First-principles data

CaN₃TaZn (Cc, #9) by HSE06, of the electrons alone, at long wavelengths => birefringence Δn 0.076, optical index n 2.286
MgTa9MoGa (P3c1) by r2SCAN meta-GGA => volume per atom 17.6 A^3/atom
CN₄Nb₂Ti₃ (R3̄m, #166) by r²SCAN with the coupling to phonons => electronic specific heat coefficient γ calculated with r2SCAN 19.94 mJ/(mol K²)
Ga₂Pd (Fm3̄m, #225) by r2SCAN meta-GGA => r2SCAN electron-phonon resistivity at 300 K in the lowest-resistivity direction 12.88 μΩ cm, resistivity anisotropy ρ_max/ρ_min (r2SCAN) 1.00, phonon contribution to the electrical resistivity at 77 K (Ziman formula) 2.73 μΩ cm, phonon-limited (1/ρ)(dρ/dT) at T = 300 K from r2SCAN 0.344 % per K, electron transport lifetime τ_tr at 300 K (Drude model, r2SCAN) 5.1 fs, r2SCAN plasma frequency 8.66 eV
GeTe₂ (I4₁/acd, #142) by r2SCAN meta-GGA => calculated band gap 0.80 eV; vs experiment: GeTe2 (amorphous): optical gap 0.85 eV (film, as-deposited by vacuum evaporation, Tauc plot)
Pd₂SbY (Fm3̄m, #225) by r2SCAN meta-GGA => E_form -0.89 eV per atom
CaB2O4 (C2/c) by HSE06 hybrid DFT => calculated band gap 7.15 eV
AlCoCrFeO₁₂Tb₄ (P1̄, #2) by r²SCAN+rVV10 => volume per atom 10.6 A^3/atom
Co₃Cu₁₃Mg₆O₂₆RhSb₃ (R3, #146) by r²SCAN+U => magnetization M 0.00 μB per atom
NV₃ (Cmc2₁, #36) by r2SCAN meta-GGA => calculated band gap 0.00 eV; vs experiment: NV3 (phase not stated): band gap 0 eV (metallic, no gap)
Ga₂Pb₁₃Y₅ (P4/mmm, #123) by r2SCAN meta-GGA => D_calc 9.90 g cm⁻³, decomposition energy ΔE_d (compound minus competing phases) 43 meV per atom, cohesive energy (E_coh) 3.52 eV per atom, total density of states (TDOS) at E_F 0.56 per eV per atom
As₄PdSe₈Tl₂ (P1̄, #2), temperature: 300 by Boltzmann equation in r²SCAN+rVV10 => r²SCAN+rVV10 κ_l,avg at T = 300 K 0.38 W/m-K, lattice thermal conductivity along the least conductive direction at 300 K (BTE, r2SCAN) 0.24 W/m-K, max-to-min anisotropy ratio of the phonon thermal conductivity at 300 K from r²SCAN BTE calculations 2.31, average phonon broadening relative to mode frequency at 300 K from the BTE with the r2SCAN functional 4.57 %, relative coherence contribution to the lattice thermal conductivity at 300 K (BTE, r2SCAN) 32.07 %